InGaZnO4 [P2/m], N on O's site next to Zn on Ga's site, Ga and Zn ordered in rows, charge +3, spin 1/2, on the O site with 1 Ga and 3 In at a mean 2.15 Å, about C1 symmetry by HSE06 -> integrated spin density summed over all Ga sites 0.00 electrons, integrated spin density summed over all In sites 0.02 electrons, integrated spin density summed over all N sites 0.62 electrons, integrated spin density summed over all O sites 0.34 electrons, integrated spin density summed over all Zn sites 0.02 electrons
α-gallium mononitride, point defect Ga_N, +3 charge state, S = 1/2, symmetry close to Cs by r2SCAN on HSE06 geometries (remark: this charge is never the stable one) -> integrated spin density summed over all Ga sites 0.62 electrons, integrated spin density summed over all N sites 0.37 electrons